NiGa2 (#225) by r2SCAN → net magnetic moment 0.00 μB/atom
CaAg3In2 (C2/m) by r2SCAN → net magnetic moment 0.00 μB/atom
CaIrZn3 (#129) by r2SCAN → net magnetic moment 0.00 μB/atom
Li3Cd3Sn (#166) by r2SCAN → net magnetic moment 0.00 μB/atom
Zr8N7 (C2/m) by PBEsol → net magnetic moment 0.00 μB/atom
HfMn (#227) by r2SCAN → net magnetic moment 0.01 μB/atom
Pd7In3 (#12) by r2SCAN → net magnetic moment 0.00 μB/atom
Bi2P4O13 (#15) by r²SCAN+rVV10 → net magnetic moment 0.00 μB/atom